* Ru adatom on the mixed Al/Ru-terminated Ru$_2$Al$_3$(110) surface (Os$_2$Al$_3$ structure), ideal cut: PBEsol + transition-state theory with r²SCAN vibrations (remark: the same calculation in r2SCAN missed its lab check on pure metals' adatoms; its lowest form is Ru on Al's site plus Al adatom; this ideal face wouldn't be stable in equilibrium; uses lower magnetic states in which it wasn't relaxed) log10 of the defect's own diffusion coefficient in cm²/s at 300 °C (along [-110]) -15.2, log10 of the surface mass-transport diffusivity δD in cm³/s at 100 °C (along [-110], stoichiometric crystal) -48.3, log10 of the surface mass-transport diffusivity δD in cm³/s at 300 °C (along [-110], stoichiometric crystal) -35.1, log10 of the surface mass-transport diffusivity δD in cm³/s at 400 °C (along [-110], stoichiometric crystal) -31.4
* AlAu (space group P2$_1$/m), vacant Al site, cell with β = 92°: PBEsol + transition-state theory with r²SCAN vibrations (remark: the same calculation in r2SCAN missed its lab check on diffusion in compounds; the path runs obliquely to this direction) log10 of the defect's own diffusion coefficient in cm²/s at 300 °C (across (100)) -9.5
* Al$_3$Pd$_2$ (space group P-3m1), vacant Al site: RPBE + transition-state theory with r²SCAN vibrations (remark: the same calculation in r2SCAN missed its lab check on diffusion in compounds) log10 of the defect's own diffusion coefficient in cm²/s at 300 °C (in the basal plane) -9.7
* Si vacancy on Mo/Si-terminated A15 Mo3Si(100), ideal cut, lowest-energy termination: RPBE + transition-state theory with r²SCAN vibrations (remark: the same calculation in r2SCAN missed its lab check on pure metals' adatoms; a lower path may exist) log10 of the defect's own diffusion coefficient in cm²/s at 300 °C (along the slower of two perpendicular surface axes) -32.6, log10 of the surface mass-transport diffusivity δD in cm³/s at 100 °C (along the slower of two perpendicular surface axes, stoichiometric crystal) -94.0, log10 of the surface mass-transport diffusivity δD in cm³/s at 300 °C (along the slower of two perpendicular surface axes, stoichiometric crystal) -63.5, log10 of the surface mass-transport diffusivity δD in cm³/s at 400 °C (along the slower of two perpendicular surface axes, stoichiometric crystal) -55.0
* V_Al on the Al–Zr-terminated L1_2 Zr$_3$Al(100) surface, top atoms shifted to the lowest form found in the cut's own cell: r²SCAN + transition-state theory with r²SCAN vibrations (remark: this method missed its lab check on pure metals' adatoms; uses lower magnetic states in which it wasn't relaxed) log10 of the defect's own diffusion coefficient in cm²/s at 300 °C -15.7, log10 of the surface mass-transport diffusivity δD in cm³/s at 100 °C (stoichiometric crystal) -46.2, log10 of the surface mass-transport diffusivity δD in cm³/s at 300 °C (stoichiometric crystal) -33.1, log10 of the surface mass-transport diffusivity δD in cm³/s at 400 °C (stoichiometric crystal) -29.5
* CuAl2 (space group I4/mcm), Cu vacancy: PBEsol + transition-state theory with r²SCAN vibrations (remark: the same calculation in r2SCAN missed its lab check on diffusion in compounds) log10 of the defect's own diffusion coefficient in cm²/s at 300 °C (in the basal plane) -13.6
* Ta adatom on the Al-terminated D0_22-Al$_3$Ta(101) surface, ideal cut, lowest-energy termination: RPBE + transition-state theory with r²SCAN vibrations (remark: the same calculation in r2SCAN missed its lab check on pure metals' adatoms; its lowest form is Ta on Al's site plus Al adatom; a lower path may exist; this ideal face wouldn't be stable in equilibrium) log10 of the defect's own diffusion coefficient in cm²/s at 300 °C (along [010]) -14.6, log10 of the surface mass-transport diffusivity δD in cm³/s at 100 °C (along [010], stoichiometric crystal) -31.2, log10 of the surface mass-transport diffusivity δD in cm³/s at 300 °C (along [010], stoichiometric crystal) -24.1, log10 of the surface mass-transport diffusivity δD in cm³/s at 400 °C (along [010], stoichiometric crystal) -22.1
* Hf adatom on the mixed Al/Hf-terminated HfAl(001) surface (CrB structure), ideal cut: RPBE + transition-state theory with r²SCAN vibrations (remark: the same calculation in r2SCAN missed its lab check on pure metals' adatoms; its lowest form is Hf on Al's site plus Al adatom; uses lower magnetic states in which it wasn't relaxed; this ideal face wouldn't be stable in equilibrium) log10 of the defect's own diffusion coefficient in cm²/s at 300 °C (along [100]) -14.1
* Si adatom on the mixed Hf/Si-terminated HfSi(110) surface (FeB structure), ideal cut: PBEsol + transition-state theory with r²SCAN vibrations (remark: the same calculation in r2SCAN missed its lab check on pure metals' adatoms; another, rearranged cut of this plane is lower; this ideal face wouldn't be stable in equilibrium) log10 of the defect's own diffusion coefficient in cm²/s at 300 °C (along [001]) -15.8
* Al_ad on Al/Zr-terminated L1_2-Al$_3$Zr(111), ideal cut: RPBE + transition-state theory with r²SCAN vibrations (remark: the same calculation in r2SCAN missed its lab check on pure metals' adatoms) log10 of the defect's own diffusion coefficient in cm²/s at 300 °C -4.9, log10 of the surface mass-transport diffusivity δD in cm³/s at 100 °C (stoichiometric crystal) -26.2, log10 of the surface mass-transport diffusivity δD in cm³/s at 300 °C (stoichiometric crystal) -20.4, log10 of the surface mass-transport diffusivity δD in cm³/s at 400 °C (stoichiometric crystal) -18.8
* Ru$_2$Si (space group Pnma), Ru on Si's site paired with one Si vacancy: RPBE + transition-state theory with r²SCAN vibrations (remark: the same calculation in r2SCAN missed its lab check on diffusion in compounds; its lowest form is Ru vacancy plus 2 × Ru on Si's site; a lower path may exist) log10 of the defect's own diffusion coefficient in cm²/s at 300 °C (along c) -30.2
* LuSi (space group Cmcm), Si vacancy: r²SCAN + transition-state theory with r²SCAN vibrations (remark: this method missed its lab check on diffusion in compounds) log10 of the defect's own diffusion coefficient in cm²/s at 300 °C (along c) -9.6